Relaxed structures from a DFT study of a free-standing (101) film of 3 cation layers cut from tetragonal (P42/nmc) Hf0.5Zr0.5O2; indexed on a 3.6 × 3.6 × 5.2 Å cell, Hf and Zr in alternate planes, in-plane lattice relaxed, with areas as cut, bare

They can include metastable forms, forms that only their symmetry keeps from distorting, and reference structures, such as a clean host or a free molecule. Many lattices were held, and may come from another functional. Learned potentials proposed many of the starting structures, and made any amorphous part.

A film (6 Hf, 24 O and 6 Zr atoms), relaxed in r2SCAN+rVV10 with the lattice free:
36
Lattice="6.8119 0.0066 0 3.4114 5.899 0 0 0 22.3" pbc="T T F"
O 3.3 0.293 6.986
O 6.804 0.228 7.059
O 4.994 3.437 7.076
O 8.537 3.388 7.249
Zr 5.036 1.327 7.618
Zr 1.656 1.38 8.062
Hf 3.383 4.301 8.057
Hf 6.788 4.292 8.074
O 6.658 2.266 8.548
O 3.5 2.167 8.823
O 5.137 5.331 8.906
O 8.403 5.494 8.855
O 3.308 4.242 10.187
O 1.564 1.556 10.284
O 6.87 4.113 10.26
O 5.215 1.47 10.634
Zr 5.091 5.302 11.002
Zr 8.495 5.351 11.112
Hf 3.414 2.337 11.155
Hf 6.824 2.374 11.349
O 3.302 0.339 11.631
O 6.912 0.248 12.038
O 8.613 3.418 12.114
O 5.022 3.524 12.051
O 6.776 2.341 13.417
O 3.495 2.162 13.462
O 8.396 5.509 13.484
O 5.263 5.422 13.691
Hf 6.827 0.4 14.235
Zr 5.116 3.389 14.251
Zr 8.529 3.364 14.268
Hf 3.462 0.439 14.649
O 3.38 4.33 15.061
O 1.676 1.501 15.249
O 6.903 4.265 15.247
O 5.207 1.435 15.314
